Computed values

When borcarite Ca4Mg[B4O6(OH)6](CO3)2 is calculated with r²SCAN+rVV10, the field gradient Vzz (Ca) is -2.15 ×10²¹ V/m², the field gradient's asymmetry (Ca) is 0.82, the quadrupole coupling size (Ca) is 2.12 MHz, the highest NQR line (Ca) is 0.423 MHz, the field gradient Vzz (Mg) is 2.16 ×10²¹ V/m² and the field gradient's asymmetry (Mg) is 0.85.
When La2MgAs2 [P4/mbm] is calculated with r²SCAN+rVV10, the field gradient Vzz (La) is -10.6 ×10²¹ V/m², the field gradient's asymmetry (La) is 0.12, the quadrupole coupling size (La) is 53.0 MHz, the highest NQR line (La) is 11.3 MHz, the field gradient Vzz (Mg) is -0.93 ×10²¹ V/m² and the field gradient's asymmetry (Mg) is 0.00.
When La3ScS6 [R-3] is calculated with r²SCAN+rVV10, the field gradient Vzz (La) is -7.15 ×10²¹ V/m², the field gradient's asymmetry (La) is 0.58, the quadrupole coupling size (La) is 35.6 MHz and the highest NQR line (La) is 7.36 MHz.
When Cs2LiInCl6 [R-3m] is calculated with r²SCAN+rVV10, the field gradient Vzz (Li) is 0.028 ×10²¹ V/m², the field gradient's asymmetry (Li) is 0.00, the quadrupole coupling size (Li) is 0.027 MHz and the highest NQR line (Li) is 0.013 MHz.